| compound | space group | case | theory | remark | result |
|---|---|---|---|---|---|
| Zr6InC | No. 148 | C-site B, 1 in 4 | r2SCAN | - | cell length a 8.650 Å; lattice parameter c 7.845 Å; mean dopant–neighbour distance over the 6 closest atoms 2.310 Å; atomic volume change ΔΩ/Ω0 0.579 % |
| wolframite-type InVO4 | No. 13 | O-site C (4-fold site), 1 in 32 | HSE06 | doubtful: the cells may differ in a second way, such as a distortion that only some of them made, so their differences needn't come from the stated change | cell length a 4.755 Å; lattice constant b 5.804 Å; lattice parameter c 5.116 Å; atomic volume change ΔΩ/Ω0 6.685 % |